Within r²SCAN, an O atom (neighbours Zn at 1.94 Å (which has 3 O), Zn at 2.00 Å (4 O), In at 2.21 Å (6 O), In at 2.25 Å (6 O); 2.89 Å from the defect) at an O vacancy holding two H (charge 0; as two H on metals; the missing O was bonded to 3 In; nearest metals In at 1.9 Å, In at 2.3 Å, In at 2.4 Å, Zn at 3.2 Å and Zn at 3.3 Å) in non-crystalline In-Zn oxide of metal composition In:Zn = 1:1 (remark: such values missed their lab check; a learned potential made the glass; includes a lasting rearrangement of the glass) is found to have a C_Q(¹⁷O) of 1.40 MHz and an EFG tensor asymmetry of 0.77.
Within r²SCAN, an B atom dissolved interstitially in amorphous Ti<sub>35</sub>Al<sub>15</sub>N<sub>50</sub> (relaxed from the largest voids, mean over sites) (remark: not checked against measurements; a learned potential made the glass; the glass settled further at some sites) is found to have an E<sub>sol</sub> vs. bulk B of 0.67 eV.
Within RPBE ΔSCF on r²SCAN+rVV10 geometries, a surface Ru atom (bonded to 9 Ru, and to Hf of the adsorbate; 0.1 Å below the adsorbate-free surface's top heavy atom) beside intact adsorbed Hf(OEt)4 on adsorbate-free Ru(0001) (coverage 0.63 per nm²) (remark: its lab check passed, but had no case like this) is found to have a BE(Ru 3d5/2) relative to the Fermi edge with single-line experimental calibration of 279.50 eV and a binding energy offset of the ruthenium 3d5/2 photoemission peak from the substrate's own peak of -0.50 eV.
H<sub>3</sub>PO<sub>4</sub>-induced Ge–O bond rupture in the germanium model cluster Ge(GeH<sub>3</sub>)<sub>3</sub>–OH in aqueous media (3 further explicit waters, etchant at 1 mol/L, associative path) was studied in ωB97M-V/SMD//B3LYP-D4 (remark: this method missed its lab check; rough, as its top isn't a saddle), where its ZPE contribution to ΔG‡ at 25 °C equals 5.9 kJ/mol and its thermal enthalpy contribution to the Gibbs free energy of activation at 25 °C equals 1.5 kJ/mol.
The band of the O-H stretch of weakly hydrogen-bonded OH bonded to Hf (one mode per cell) at the reacting site before the step O-Hf(C5H5)(OH)2* + H2O → O-Hf(OH)3* + CpH (earlier: HfCp(NMe2)3 binds at O-H and loses NMe2 as HNMe2, then H2O replaces the grafted group's NMe2 with OH, releasing HNMe2 (twice)) on (101)-oriented alpha-cristobalite SiO<sub>2</sub> with 4.9 Q3 Si-OH surface sites per nm² (1.6 nm² cell) was studied in rev-vdW-DF2 (remark: such values missed their lab check in r2SCAN+rVV10), where its harmonic vibrational frequency equals 3581 cm-1.
the aqueous oxidation of the Si-Si bond of SiF3-SiH2PH2 (a cluster model of phosphorus-doped silicon) by H2O2 (3 further explicit waters, etchant at 1 mol/L, multistep oxidation) was studied in ωB97M-V/SMD//B3LYP-D4 (remark: this method missed its lab check), where its ΔE<sub>elec</sub> of the product complex vs. separated reactants equals -590.2 kJ/mol.
The band of the O-H stretch of weakly hydrogen-bonded OH bonded to Ga and In (one mode per cell) at the reacting site after the step O-H* + O-Si(SiCl3)Cl2* → (O)2Si(SiCl3)Cl* + HCl (earlier: Si2Cl6 binds at O-H and loses Cl as HCl; SiCl3 = trichlorosilyl) on amorphous InGaZnO4 with 6.9 OH per nm² (1.2 nm² cell) was studied in GGA-PBEsol (remark: such values missed their lab check in r2SCAN+rVV10; one small patch, and a learned potential made the glass; another conformer than in r2SCAN+rVV10; the product may have lower forms), where its harmonic vibrational frequency equals 3628 cm-1.
Within RPBE, the Cu-Zn compound CuZn (space group Pm-3m) (in tension along [100], other stresses relaxed) (remark: the same calculation in r2SCAN missed its lab check; so low a stress is rough, and there may be a later peak) is found to have an ideal tensile strength σ<sub>ideal</sub> at the first Cauchy stress maximum of 0.46 GPa.
monoclinic P21/c HfO<sub>2</sub> co-doped with Y (6.25%) and P (6.25%) on the cation sublattice (stress-free, one quasi-random Hf28Y2P2O64 cell) was studied in GGA-PBEsol (remark: not checked against measurements), where its average ion-clamped dielectric constant ε<sub>∞</sub> equals 4.75.
Within BEEF-vdW on rescaled rev-vdW-DF2 geometries, N absorbed interstitially just under the Si-terminated ZrSi<sub>2</sub>(021) surface (axes c < a < b, the most weakly bound atom of an adsorbed layer of 9.8 N atoms/nm² (6 per cell), with the others left on the surface, most stable site 2.58 to 5.16 Å deep) (remark: the same calculation in rev-vdW-DF2 missed its lab check on pure metals; the layer reconstructs the surface, and other reconstructions may be lower) is found to have an energy relative to the N adatom of 2.06 eV.
The etch step *OH + *OH → *O + H2O(g) (H2O forming from OH and a neighbouring OH; once the site has reacted with 2 HBr) on bare (111) surface of cubic bixbyite In<sub>2</sub>O<sub>3</sub> (1.78 nm² cell) was studied in r²SCAN+rVV10 (remark: not checked against measurements; the initial surface may have a lower form; the product is barely a minimum), where its reaction energy to the adsorbed products, before desorption equals 1.51 eV.
The etch step (*Si)SiI3 + I2(g) → *SiI + SiI4(g) (I2 breaking the last Si-Si back bond; once the site has reacted with 2 HI) on Si(111), with one H on each top Si atom (1.15 nm² cell) was studied in HSE06-D3(BJ)//r²SCAN+rVV10 (remark: not checked against measurements; may include the relief of strain in an etched pit; other bonds change too), where its energy of reaction for infinitely separated reactants and products equals -1.38 eV, its adsorbed product complex energy with respect to the isolated reactants equals -1.84 eV and its desorption energy of the gas-phase product equals 0.46 eV.
Within RPBE//rev-vdW-DF2, BH<sub>3</sub>* dissociation to BH<sub>2</sub>* + H* on B/Ir(111) with 21.3 B atoms/nm² (1.03 nm² cell) (remark: the surface itself rearranges; the layer rearranges into a higher form than its reference, and a lower one may exist; the search may have missed a lower arrangement of the layer; the clean surface's value is doubtful) is found to have a change in transition-state energy from the clean surface, with both energies relative to the gas of 0.56 eV.
Within r²SCAN, a complex of boron at an interstitial site and a titanium-site vacancy in titanium silicide TiSi<sub>2</sub> (space group Fddd) (in a hole beside the vacant site, with a the shortest axis and c the longest) (remark: not checked against measurements) is found to have a formation energy relative to that of off-center B on Ti's site of -1.01 eV, a formation energy relative to the most stable B site in the extreme Ti-rich limit, where a native defect has zero formation energy of 3.77 eV, a formation energy relative to the most stable B site in the extreme Si-rich limit, where a native defect has zero formation energy of 0.11 eV and a defect formation energy relative to the lowest-energy B site, with chemical potentials halfway between their extremes of 1.94 eV.
Within HSE06 on r²SCAN+rVV10 geometries, Hf/C co-substituted zinc-blende Al<sub>0.75</sub>Sc<sub>0.25</sub>N with cation-site Hf and anion-site C fractions of 2.08% and 2.08% respectively (stress-free, one quasi-random Al35Sc12HfCN47 cell) (remark: not checked against measurements) is found to have an energy relative to the wurtzite phase of 110.5 meV per formula unit.
Within transition-state theory on PBEsol, a single Au adatom at an A step (with a square microfacet) of Pd(111) (remark: the same calculation in r2SCAN+rVV10 missed its lab check on barriers) is found to have a jump rate per path over the step edge to the lower terrace at 25 °C of 180000 s⁻¹, a jump rate per path over the step edge to the lower terrace at 100 °C of 4.3e+06 s⁻¹, a jump rate per path over the step edge to the lower terrace at 250 °C of 1.6e+08 s⁻¹ and a jump rate per path over the step edge to the lower terrace at 400 °C of 1.2e+09 s⁻¹.